Computed values

According to HSE, a (101)-oriented Bi1 Ga1 Pd2 Zr2 surface (I-42d, No. 122) (terminated by a half-occupied layer of Pd over ZrBi, Pd and ZrGa, from the bulk band edges) has an EA of 3.55 eV.
At the r²SCAN level, the (001) face of sillimanite (Al2SiO5) (Pnma, No. 62) (terminated by AlSiO2 over 2 O, from the bulk band edges) shows an EA of 2.89 eV.
According to HSE, the (01-15) surface of delafossite CuGaO2 (R-3m) (ending in half a plane of Cu over O, from the bulk band edges) has an EA of 2.89 eV.
According to r2SCAN+rVV10, the (001) surface of Ba2SnTe2Se2 (P21/m) (ending in Ba over Te, from the bulk band edges) has an EA of 2.65 eV.
At the HSE level, a (10-10)-oriented cinnabar-type mercury selenide surface (terminated by Se over Hg, from the bulk band edges) shows an EA of 4.48 eV.
According to r²SCAN, the (001) face of CaSc2O4 (calcium scandate) (Pnma, No. 62) (terminated by O over O and Ca, from the bulk band edges) has an EA of 2.09 eV.
At the r2SCAN+rVV10 level, the (331) surface of Na2Te (Fm-3m) (ending in Na over Te, from the bulk band edges) shows an EA of 2.16 eV.
According to r2SCAN+U, a (001)-oriented Ca1 Ge2 O7 V1 surface (C2, No. 5) (terminated by O over O and CaV, from the bulk band edges) has an EA of 4.49 eV.
According to r²SCAN, a (101)-oriented La4 N2 S3 surface (Pnnm, No. 58) (terminated by S (out of LaS) over La (out of LaS) and La, from the bulk band edges) has an EA of 3.71 eV.
At the r²SCAN level, a (110)-oriented half-Heusler TiPtGe surface (F-43m, No. 216) (terminated by TiPtGe over TiPtGe, from the bulk band edges) shows an EA of 3.54 eV.
At the HSE level, a (011)-oriented As1 P1 Sn1 Zn1 surface (I2_12_12_1, No. 24) (terminated by a half-occupied layer of As over Zn, from the bulk band edges) shows an EA of 3.68 eV.
According to HSE, the (001) surface of TlI (Cmcm) (ending in TlI over TlI, from the bulk band edges) has an EA of 3.13 eV. Measurements on TlI (Cmcm) find an electron affinity of 3 eV.
According to HSE, the (11-20) face of RbIO3 (rubidium iodate) (R3m, No. 160) (terminated by O over RbIO, from the bulk band edges) has an EA of 2.70 eV.
At the HSE level, the (210) surface of rock-salt SrO (Fm-3m) (ending in SrO over SrO, from the bulk band edges) shows an EA of -0.20 eV. Experiment gives SrO (Fm-3m) an electron affinity of 1 eV.
According to r²SCAN, a (311)-oriented half-Heusler yttrium platinum antimonide surface (terminated by a half-occupied layer of Y over Sb, from the bulk band edges) has an EA of 2.64 eV.
At the r²SCAN level, the (001) face of SrZrO3 (strontium zirconate) (Cmcm, No. 63) (terminated by Sr2O2 over O, from the bulk band edges) shows an EA of 0.21 eV.
At the r²SCAN level, a (110)-oriented beta-lithium orthotantalate surface (terminated by Li2O2 over Li, from the bulk band edges) shows an EA of 1.05 eV.
At the HSE level, a (011)-oriented Ag1 Bi1 S4 Zr1 surface (Imma, No. 74) (terminated by a half-occupied layer of Bi over Ag, from the bulk band edges) shows an EA of 3.93 eV.
According to HSE, a (010)-oriented C2H6N4O4PRb surface (Fdd2, No. 43) (terminated by H (out of NH) over NH (out of NH2), CO, O, H (out of NH2), NH, RbP, N (out of NH) and NH2, from the bulk band edges) has an EA of -0.43 eV.
At the r²SCAN level, the (011) face of Na2CaP2O7 (sodium calcium pyrophosphate) (P-1, No. 2) (terminated by Ca over 2 O, from the bulk band edges) shows an EA of -0.08 eV.
At the HSE level, a (101)-oriented Cu2 Hg1 Se4 Si1 surface (I-42m, No. 121) (terminated by a half-occupied layer of Hg over Se, from the bulk band edges) shows an EA of 4.43 eV.
At the HSE level, a (110)-oriented B1 Cu2 Ga1 S4 surface (I-4, No. 82) (terminated by S over CuGa, from the bulk band edges) shows an EA of 2.97 eV.
According to r²SCAN, the (101) surface of NaHoGeO4 (Pnma) (ending in half a plane of Na over 3 O, from the bulk band edges) (remark: 4f levels left out) has an EA of 1.13 eV.
At the HSE level, a (210)-oriented Ca6 Se8 Zr1 surface (Fm-3m, No. 225) (terminated by Se over 2 Ca (out of Ca2ZrSe2), Se, Ca2Se2 (out of Ca4Se2) and Se, from the bulk band edges) shows an EA of 2.86 eV.
According to HSE, a (001)-oriented Cu1 K1 S4 Tb2 surface (Cmcm, No. 63) (terminated by KCuS over S, from the bulk band edges) (remark: 4f levels left out) has an EA of 3.14 eV.
According to HSE, the (1-10) surface of C7H12Li2O11S (P-1) (ending in O over H, from the bulk band edges) has an EA of 2.72 eV.
According to HSE, the (110) face of ZnCr2O4 (zinc chromite) (Fd-3m, No. 227) (terminated by a half-occupied layer of O over a half-occupied layer of Cr, a half-occupied layer of O and ZnCrO2, from the bulk band edges) has an EA of 2.42 eV.
According to r²SCAN, the (11-1) surface of Ag3PO4 (C2/c) (ending in half a plane of Ag over O, from the bulk band edges) has an EA of 5.00 eV.
According to HSE, a (100)-oriented B2 Cs1 O6 Ta1 surface (Pmn2_1, No. 31) (terminated by O over O and B, from the bulk band edges) has an EA of 3.83 eV.
At the HSE level, a (110)-oriented Ni5 O6 surface (C2/m, No. 12) (terminated by O over Ni, from the bulk band edges) shows an EA of 5.17 eV.
At the HSE level, a (102)-oriented Ni1 P4 Si3 surface (I-42m, No. 121) (terminated by Ni1 P4 Si3 over Ni1 P4 Si3, from the bulk band edges) shows an EA of 4.62 eV.
According to r²SCAN, a (110)-oriented Cs1 H3 O6 P2 surface (P-1, No. 2) (terminated by P over CsO, from the bulk band edges) has an EA of -0.09 eV.